DFT results

Task: estimate the transition-state theory on r2SCAN+rVV10 with PBEsol's prefactor result for a single Ag adatom on Ir(110) (remark: this method missed its lab check on barriers; the program warned about an electronic state; the slab's magnetism may be an artefact).
Answer: k$_{hop}$ per path along the easiest direction (T = 25 °C) 32000 s⁻¹, k$_{hop}$ per path along the easiest direction (T = 100 °C) 1.2e+06 s⁻¹, k$_{hop}$ per path along the easiest direction (T = 250 °C) 7.4e+07 s⁻¹ and k$_{hop}$ per path along the easiest direction (T = 400 °C) 7.2e+08 s⁻¹

Task: estimate the transition-state theory on RPBE with r2SCAN+rVV10's prefactor result for a hafnium adatom on molybdenum (211) (remark: the same calculation in r2SCAN+rVV10 missed its lab check on barriers).
Answer: k$_{hop}$ per path along the easiest direction (T = 25 °C) 140000 s⁻¹, k$_{hop}$ per path along the easiest direction (T = 100 °C) 3.8e+06 s⁻¹, k$_{hop}$ per path along the easiest direction (T = 250 °C) 1.6e+08 s⁻¹ and k$_{hop}$ per path along the easiest direction (T = 400 °C) 1.3e+09 s⁻¹